DFT results

| compound | space group | case | method | E<sub>f</sub> [eV] |
|---|---|---|---|---|
| NbZr<sub>5</sub>CN<sub>5</sub> | P4/mmm, No. 123 | neutral missing zirconium atom (VZr) (next to 1 C and 5 N), relative to the pure elements, supercell of 48 atoms | DFT-r2SCAN | 4.0 |
| Pd<sub>9</sub>Nb<sub>2</sub>Sb | P4/mmm, No. 123 | neutral interstitial carbon (C<sub>i</sub>), relative to the pure elements, supercell of 24 atoms | MACE-MPA-0 (machine-learned potential) | 1.4 |
| CsRbPdS2 | Imm2 | neutral Li interstitial, 35-atom cell, from the pure elements | DFT-r2SCAN | 0.5 |
| RhIrSr<sub>6</sub> | Amm2, No. 38 | neutral missing strontium atom (VSr) (site 4 of 4), relative to the pure elements, supercell of 24 atoms | DFT-PBEsol | 1.4 |